DFT results

## Ni$_{3}$Sn$_{2}$Bi$_{2}$ (001) surface (space group #12), 5.2 Å film
DFT-LDA results
surface energy σ: 0.77 J/m^2

## α-lead(II) fluoride (010) surface (space group #62), 7.7 Å film
GGA-PBEsol results
surface energy σ: 0.25 J/m^2

## Zn$_{2}$Ti$_{3}$O$_{8}$ (0001) surface (space group #166), 4.7 Å film
rigid-ion Morse (force field) results
surface energy σ: 0.69 J/m^2

## α-germanium telluride (11$\bar{2}$0) surface, 12.5 Å film
PET-OMAD-S (machine-learned potential) results
surface energy σ: 0.34 J/m^2